First-principles data

[PBEsol] YLu₃S₈ (P1), in the YSc₃S₈ lattice: calculated band gap Eg = 1.51 eV
[r2SCAN] InAuO₂ (P6₃/mmc): density = 9.676 g/cm³, average nearest-neighbor distance = 2.083 Å, cell length a = 3.319 Å, lattice parameter c = 12.37 Å, average Au-site bond length (2 nearest neighbors) = 2.050 Å
[r2SCAN] Pd₂PtIn₃ (P-3m1): density = 11.85 g/cm³, average nearest-neighbor distance = 2.796 Å, mean Pd–neighbor distance (8 nearest neighbors) = 2.844 Å, mean Pt–neighbor distance (8 nearest neighbors) = 2.827 Å
[LDA (VWN)] Ta2CuAl (I4/mmm): density of states within about 0.2 eV of the Fermi energy = 0.469 states/eV per atom, mean carrier speed at the Fermi energy = 5.186 10⁵ m/s